Computed values

compound	space group	functional	result
O7Os2Rb2Sr	I4/mmm, no. 139	r²SCAN	calculated minimum direct energy gap 0.97 eV
LiCoPdF6	R3	r²SCAN	mean atomic volume 12.1 Å^3/atom
CdCsLuS3	R3m, no. 160	r²SCAN	crystallographic density Dx 5.26 g/cm3; decomposition energy (negative if stable) 19 meV atom⁻¹
Cs3CuO4	I-42m, no. 121	r²SCAN	crystallographic density Dx 4.59 g/cm3; decomposition energy (negative if stable) 284 meV atom⁻¹; cohesion energy 3.02 eV atom⁻¹; total DOS at the Fermi energy 0.60 per eV per atom
NiCuBeSi	P4/nmm	r²SCAN	crystallographic density Dx 6.43 g/cm3; cohesion energy 4.52 eV atom⁻¹; total DOS at the Fermi energy 0.23 per eV per atom
Sb3O2ClF4	P-1	r2SCAN+rVV10	E_form -1.97 eV atom⁻¹
B4CrTb	Cmmm, no. 65	PBE	mean atomic volume 9.8 Å^3/atom
C2NaPtRb	P-3m1, no. 164	r2SCAN+rVV10	calculated band gap Eg 0.55 eV